DFT results

## copper dialuminide (space group I4/mcm), diffusion of interstitial P, highest saddle point on the [001] migration path, P adjacent to 5 Al and 4 Cu
DFT-r2SCAN results
shortest P-Al distance: 2.30 Å
shortest P-Cu distance: 2.62 Å
distance of P from the nearest ideal Al site: 1.66 Å
length of P's hop: 2.07 Å

## aluminium (space group Fm-3m), substitutional Ti-P pair (both on Al sites), separated by 4.18 Å, their lattice sites by 3.99 Å, 4 host atoms adjacent to both, 108-site supercell
DFT-r2SCAN results
shortest P-Al distance: 2.67 Å
displacement of P off the lattice site: 0.21 Å